Simulation summary

r2SCAN meta-GGA run on tetragonal BaLa2ZnSe5 (#140) finished: volume = 27.5 A^3/atom